{"formula": "B82-Zr2Al", "sg": "P6_3/mmc, hexagonal", "case": "(11-20) face, Zr2Al-terminated, with Zr2Al beneath", "xc": "DFT (r2SCAN)", "work function [eV]": 4.14}
{"formula": "ZrPd2 intermetallic", "sg": "I4/mmm, tetragonal", "case": "(101) face, Pd-terminated, with Zr beneath", "xc": "DFT (r2SCAN)", "work function [eV]": 4.40}
{"formula": "Sm2Co5Ga2", "sg": "R-3m", "case": "(10-11) surface, ending in Co over Sm", "xc": "DFT (r2SCAN)", "work function [eV]": 3.40}
{"formula": "CuSnSbS4", "sg": "Imma, orthorhombic", "case": "(011) face, Cu-terminated, with 4 S beneath", "xc": "DFT (r2SCAN)", "work function [eV]": 5.72}
{"formula": "Ti5Mn3 intermetallic", "sg": "P4/mmm, tetragonal", "case": "(001) face, Ti-terminated, with Mn beneath", "xc": "DFT (r2SCAN)", "work function [eV]": 3.55}
{"formula": "CaAgBi", "sg": "P63mc", "case": "(0001) surface, ending in half a plane of Ca over Bi", "xc": "r2SCAN+rVV10", "work function [eV]": 2.81}
{"formula": "niobium oxide Nb2O3", "sg": "C2/c, monoclinic", "case": "(110) face, O-terminated, with O and Nb beneath", "xc": "DFT (r2SCAN)", "work function [eV]": 4.12}
{"formula": "Y5ScMg4", "sg": "P4/mmm", "case": "(001) surface, ending in Y over Sc", "xc": "DFT (r2SCAN)", "work function [eV]": 2.75}
{"formula": "calcium gold aluminum silicide CaAu4Al8Si", "sg": "P4mm, tetragonal", "case": "(103) face, terminated by a half layer of Al, with Al, Al and Si beneath", "xc": "DFT (r2SCAN)", "work function [eV]": 4.27}
{"formula": "Th2Au intermetallic", "sg": "I4/mcm, tetragonal", "case": "(211) face, Au-terminated, with Th beneath", "xc": "DFT (r2SCAN)", "work function [eV]": 3.46}
{"formula": "HgIn intermetallic", "sg": "R-3m, rhombohedral", "case": "(10-11) face, terminated by a half layer of In, with Hg beneath", "xc": "DFT (r2SCAN)", "work function [eV]": 3.98}
{"formula": "Ca2YGa8", "sg": "Immm", "case": "(114) surface, ending in Ga over Ga, Ga and Ca", "xc": "DFT (r2SCAN)", "work function [eV]": 3.96}